Crystal, System, Functional, Remark, Result
4H-carborundum, "nearest-neighbor Si_C–Oᵢ pair, 4H polytype, charge -2, on the C site with 4 Si at 1.88 to 1.90 Å, atom: Si with 4 Si at 2.13 to 2.16 Å and 1 O at 2.21 Å, part of the defect", PBEsol ΔSCF on r2SCAN geometries, such values missed their lab check; the frozen core may make Si's shifts 10 to 20% too large, core-level Si 2p binding-energy shift (relative to the mean over Si's sites in the perfect crystal) -3.68 eV
nitrided SiO₂/4H-SiC (polar faces), Si atom (bonded to 3 C at 1.97 to 2.01 Å; 3.0 Å from the defect's centre; 0.5 Å into the 4H-SiC from the interface at the Si face (0001) of 4H-SiC) at an O vacancy with added H (charge -1; 1.6 Å into the amorphous SiO2 from the interface at the Si face (0001) of 4H-SiC) in a stack, r2SCAN ΔSCF on HSE06 geometries, atoms' shifts narrowly missed their lab check; one small model of the interface; a lower structure may be missing; the frozen core made Si's shifts 12% too large in test molecules, core-level Si 2p binding-energy shift (relative to the same atom without the defect) -2.65 eV
model 2 of an amorphous SiO₂ film on amorphous InGaZnO₄, Si atom (bonded to 4 O at 1.58 to 1.78 Å; 2.8 Å from the defect's centre; 5.4 Å into the amorphous SiO2 from the interface) at an O vacancy (charge +2; 5.7 Å into the amorphous SiO2 from the interface) in a stack, PBEsol ΔSCF on HSE06 geometries, atoms' shifts narrowly missed their lab check; one small model of the interface; atoms move off their sites; a final state kept from drawing electrons into an empty level; the frozen core made Si's shifts 12% too large in test molecules, core-level Si 2p binding-energy shift (relative to the same atom without the defect) 2.08 eV; initial-state part of the Si 2p shift (relative to the same atom without the defect) 2.21 eV; final-state (screening) part of the Si 2p shift (relative to the same atom without the defect) -0.13 eV
SiO₂ on Si(001) under 1.5% biaxial tensile strain, Si atom (bonded to 1 H at 1.68 Å and 4 Si at 2.35 to 2.51 Å; bonded to the added H; 7.8 Å into the Si from the other interface) at interstitial H (charge -1; 8.8 Å into the Si from the interface) in a stack, r2SCAN ΔSCF on HSE06 geometries, atoms' shifts narrowly missed their lab check; one small model of the interface; the frozen core made Si's shifts 12% too large in test molecules, core-level Si 2p binding-energy shift (relative to the mean line inside the Si without the defect) -0.48 eV
SiO2 on Si0.5Ge0.5(001) strained to Si, "Si atom (bonded to 1 H at 1.48 Å, 2 O at 1.62 to 1.64 Å and 1 Si at 2.30 Å; bonded to the added H; at the interface) at interstitial H (charge -1; 1.0 Å into the amorphous SiO2 from the interface) in a stack", r2SCAN ΔSCF on HSE06 geometries, atoms' shifts narrowly missed their lab check; one small model of the interface; the alloy is an ordered stand-in; includes a wider rearrangement of the stack; atoms move off their sites; the frozen core made Si's shifts 12% too large in test molecules, core-level Si 2p binding-energy shift (relative to the mean line inside the Si0.5Ge0.5 without the defect) 1.46 eV
sinoite (disilicon dinitride oxide), "Cu_Si center, charge -3, atom: Si with 1 O at 1.55 Å and 3 N at 1.77 to 1.78 Å, 3.1 Å from the defect", PBEsol ΔSCF on r2SCAN geometries, such values missed their lab check; the frozen core may make Si's shifts 10 to 20% too large, core-level Si 2p binding-energy shift (relative to the perfect crystal) -2.76 eV
SiO2 on Si0.75Ge0.25(001) strained to Si, "Si atom (bonded to 1 H at 1.47 Å, 2 O at 1.62 to 1.76 Å and 1 Si at 2.31 Å; bonded to the added H; 0.2 Å into the Si0.75Ge0.25 from the interface) at interstitial H (charge +1; 0.4 Å into the amorphous SiO2 from the interface) in a stack", r2SCAN ΔSCF on HSE06 geometries, atoms' shifts narrowly missed their lab check; one small model of the interface; the alloy is an ordered stand-in; includes a wider rearrangement of the stack; the frozen core made Si's shifts 12% too large in test molecules, core-level Si 2p binding-energy shift (relative to the mean line inside the Si0.75Ge0.25 without the defect) 2.82 eV
zircon-type hafnium(IV) silicate, "nearest-neighbor Si_Hf–Hᵢ pair, charge -1, atom: Si with 1 H at 1.40 Å and 3 O at 1.67 to 1.72 Å, part of the defect", PBEsol ΔSCF on r2SCAN geometries, such values missed their lab check; the frozen core may make Si's shifts 10 to 20% too large, core-level Si 2p binding-energy shift (relative to the perfect crystal) -0.02 eV
SiO₂/GaN(11̄00) stack, Si atom (bonded to 4 O at 1.58 to 1.67 Å; 2.8 Å from the defect's centre; 1.8 Å into the amorphous SiO2 from the interface) at an N vacancy with added 2 H (charge +3; 0.3 Å into the amorphous SiO2 from the interface) in a stack, r2SCAN ΔSCF on HSE06 geometries, atoms' shifts narrowly missed their lab check; one small model of the interface; atoms move off their sites; the passivant doesn't stay bonded at the defect; a lower structure may be missing; the frozen core made Si's shifts 12% too large in test molecules, core-level Si 2p binding-energy shift (relative to the mean line inside the amorphous SiO2 without the defect) 1.05 eV
HfO₂/SiO₂ on (001) Si₀.₇₅Ge₀.₂₅ coherently strained to silicon, "Si atom (bonded to 2 H at 1.48 to 1.49 Å, 1 O at 1.64 Å and 1 Ge at 2.39 Å; bonded to the added H; 0.1 Å into the amorphous SiO2 from the Si0.75Ge0.25/SiO2 interface at the channel's lower face) at interstitial H (charge +1; 1.4 Å into the amorphous SiO2 from the Si0.75Ge0.25/SiO2 interface at the channel's lower face) in a stack", r2SCAN ΔSCF on HSE06 geometries, atoms' shifts narrowly missed their lab check; one small model of the interface; the alloy is an ordered stand-in; not converged with the cell's size; the frozen core made Si's shifts 12% too large in test molecules; includes this model's interface dipole, core-level Si 2p binding-energy shift (relative to the mean line inside the Si0.75Ge0.25 without the defect) 1.37 eV
pseudomorphic Si₀.₅Ge₀.₅ layer on the Si(001) substrate, Si atom (bonded to 2 Ge at 2.39 Å and 1 Si at 2.48 Å; 2.0 Å from the defect's centre; 4.9 Å into the Si0.5Ge0.5 from the interface) at a Si vacancy (charge 0; 3.5 Å into the Si0.5Ge0.5 from the interface) in a stack, r2SCAN ΔSCF on HSE06 geometries, atoms' shifts narrowly missed their lab check; one small model of the interface; the frozen core made Si's shifts 12% too large in test molecules, core-level Si 2p binding-energy shift (relative to the same atom without the defect) 0.01 eV
Si4O5N2 on Si(001), Si atom (bonded to 3 O at 1.62 to 1.68 Å and 1 N at 1.75 Å; 4.4 Å from the defect's centre; 2.8 Å into the amorphous Si4O5N2 from the other interface) at interstitial H (charge +1; 4.9 Å into the amorphous Si4O5N2 from the interface) in a stack, PBEsol ΔSCF on HSE06 geometries, atoms' shifts narrowly missed their lab check; one small model of the interface; the frozen core made Si's shifts 12% too large in test molecules; includes this model's interface dipole, core-level Si 2p binding-energy shift (relative to the mean line inside the Si without the defect) 4.25 eV; initial-state part of the Si 2p shift (relative to the mean line inside the Si without the defect) 2.46 eV; final-state (screening) part of the Si 2p shift (relative to the mean line inside the Si without the defect) 1.79 eV